Calculated properties

r2SCAN gives MnTiN (space group P4/mmm, no. 123) a bulk modulus of 171 GPa.
r2SCAN+rVV10 gives HfO2 (space group Pbcn, no. 60) a magnetic moment per atom of 0.00 μ_B/atom.
r2SCAN+rVV10 gives Ni2GaAlS5 (space group Cm, no. 8) an enthalpy of formation of -0.80 eV per atom.
r2SCAN predicts that NbCr2C2 (space group R-3m) has an enthalpy of formation of -0.22 eV per atom.